compound & symmetry & system & functional & remark & result \\
\hline
indium aluminum gallium selenide In3Al2GaSe6 & - & isolated sheet, isotropic in-plane strain of +1.5% & PBEsol & - & energy relative to the unstrained cell 3.346 meV/atom; mean in-plane stress, positive in tension 1.122 N/m \\
ordered GaSe0.5S0.5 & - & isolated sheet, isotropic in-plane strain of +2% & HSE06@PBE & - & computed smallest direct gap 2.520 eV \\
Zr2TiSiO8 & Cmmm & - & optB88-vdW & doubtful & electron effective mass 1.56 m_e \\
ordered Sc0.5Al0.5N & P4/mmm & (110) biaxial strain, ε = +1.6% & r2SCAN & - & volume 10.3 Å³/atom \\